Calculated properties

NbZrW [Imma, orthorhombic] by vdW-DF2 → mean density of states in a window of roughly ±0.2 eV centred on E_F 0.894 states/eV per atom
InGa4PBi4 [R3m, rhombohedral], lattice parameters set to InGa4PSb4 values by DFT-r2SCAN → mean density of states in a window of roughly ±0.2 eV centred on E_F 0.093 states/eV per atom
WNbS2Se2 [P-6m2, hexagonal] by DFT (LDA) → mean density of states in a window of roughly ±0.2 eV centred on E_F 0.464 states/eV per atom
Ir2Si [I4/mmm, tetragonal], lattice parameters set to Pt2Si values by DFT-PBEsol → mean density of states in a window of roughly ±0.2 eV centred on E_F 0.843 states/eV per atom, mean Fermi speed 6.401 10⁵ m/s
YZrCu2Al2 [P-6m2], on the lattice of YZrCu2Ga2 by SOGGA11 → mean density of states in a window of roughly ±0.2 eV centred on E_F 0.864 states/eV per atom
TiAlC2 [P4/mmm, tetragonal] by revTPSS → mean density of states in a window of roughly ±0.2 eV centred on E_F 0.520 states/eV per atom, mean Fermi speed 4.359 10⁵ m/s
NiCuAl2 [I-4m2] by vdW-DF3-opt1 → mean density of states in a window of roughly ±0.2 eV centred on E_F 0.315 states/eV per atom, mean Fermi speed 7.006 10⁵ m/s
tetragonal GeP [I4mm, tetragonal] by DFT-PBEsol → mean density of states in a window of roughly ±0.2 eV centred on E_F 0.201 states/eV per atom, mean Fermi speed 15.02 10⁵ m/s, direction-averaged Drude plasma frequency 8.223 eV, in-plane Drude plasma frequency 9.791 eV, c-axis Drude plasma frequency 3.331 eV, directionally averaged resistivity–mean free path product 10.94 10⁻¹⁶ Ω m²
TaPd2P2 [P-3m1, trigonal] by DFT (LDA) → mean density of states in a window of roughly ±0.2 eV centred on E_F 0.498 states/eV per atom
Hf4CO [P2/m, monoclinic] by BLYP → mean density of states in a window of roughly ±0.2 eV centred on E_F 0.750 states/eV per atom
ZrV3C4 [Pmmm, orthorhombic] by DFT-HSE06 → mean density of states in a window of roughly ±0.2 eV centred on E_F 0.326 states/eV per atom
HfTiTaSn [P4mm, tetragonal] by SOGGA → mean density of states in a window of roughly ±0.2 eV centred on E_F 0.666 states/eV per atom, mean Fermi speed 3.774 10⁵ m/s
MgLa2 [Cmcm, orthorhombic], biaxially strained by +1% in the (001) plane by MS1 → mean density of states in a window of roughly ±0.2 eV centred on E_F 1.116 states/eV per atom
HfPdAgSi2 [I-4m2, tetragonal] by DFT-HSE06 → mean density of states in a window of roughly ±0.2 eV centred on E_F 0.230 states/eV per atom
L10 MnPd by DFT-r2SCAN (remark: not the ground state) → mean density of states in a window of roughly ±0.2 eV centred on E_F 0.341 states/eV per atom, spin polarization near E_F -20.70 %, maximum site-projected spin moment 4.247 μB; vs experiment: MnPd (CuAuI type, P4/mmm): ordered moment = 4.4 μB (for Mn, 298 K, neutron diffraction)
NbCu2 [P6/mmm], at 12 GPa by MS0 → mean density of states in a window of roughly ±0.2 eV centred on E_F 0.287 states/eV per atom, mean Fermi speed 5.697 10⁵ m/s
LaPtGe2Si [I4mm, tetragonal] by DFT-PBEsol → mean density of states in a window of roughly ±0.2 eV centred on E_F 0.274 states/eV per atom, direction-averaged Drude plasma frequency 4.637 eV, in-plane Drude plasma frequency 5.263 eV, c-axis Drude plasma frequency 3.017 eV, directionally averaged resistivity–mean free path product 18.42 10⁻¹⁶ Ω m², basal-plane ρλ 14.59 10⁻¹⁶ Ω m²
Ca2RhN2 [I4/mmm] by r2SCAN+rVV10 → mean density of states in a window of roughly ±0.2 eV centred on E_F 0.667 states/eV per atom
PdSnS2 [R-3m, rhombohedral] by WC → mean density of states in a window of roughly ±0.2 eV centred on E_F 0.589 states/eV per atom, mean Fermi speed 6.231 10⁵ m/s
Li2Ga [Cmcm, orthorhombic] by DFT-r2SCAN → mean density of states in a window of roughly ±0.2 eV centred on E_F 0.213 states/eV per atom
TiGeAs [P4/nmm, tetragonal] by LDA (VWN) → mean density of states in a window of roughly ±0.2 eV centred on E_F 0.399 states/eV per atom
TiWSi2C4 [P3m1, trigonal] by r2SCAN+SOC → mean density of states in a window of roughly ±0.2 eV centred on E_F 0.360 states/eV per atom
Ti6CuSn2 [P-62m] by r2SCAN+SOC → mean density of states in a window of roughly ±0.2 eV centred on E_F 0.985 states/eV per atom
VPd2Cu [P4/mmm] by r2SCAN+rVV10 → mean density of states in a window of roughly ±0.2 eV centred on E_F 0.825 states/eV per atom, mean Fermi speed 3.651 10⁵ m/s
ZrSi2-type HfSi2 by OFR2 → mean density of states in a window of roughly ±0.2 eV centred on E_F 0.247 states/eV per atom
TaMo3N4 [P-3m1] by LDA (VWN) → mean density of states in a window of roughly ±0.2 eV centred on E_F 0.372 states/eV per atom
CuGaZn [P4/nmm] by r2SCAN+SOC → mean density of states in a window of roughly ±0.2 eV centred on E_F 0.306 states/eV per atom
PbGe3 [P-4m2, tetragonal] by DFT-HSE06 → mean density of states in a window of roughly ±0.2 eV centred on E_F 0.050 states/eV per atom
Hf2CSb [P63/mmc, hexagonal] by LAK → mean density of states in a window of roughly ±0.2 eV centred on E_F 0.423 states/eV per atom
Ti4ZrN4 [I4/m], -3% biaxial strain in the (001) plane by r2SCAN-L (remark: doubtful: the average over energy may be far from the value at the Fermi level itself, and can even change the other way) → mean density of states in a window of roughly ±0.2 eV centred on E_F 0.505 states/eV per atom
AgCuVSO3 [P1, triclinic] by DFT-HSE06 → mean density of states in a window of roughly ±0.2 eV centred on E_F 0.162 states/eV per atom
BaCdGa2Al [I-4m2, tetragonal] by optPBE-vdW → mean density of states in a window of roughly ±0.2 eV centred on E_F 0.329 states/eV per atom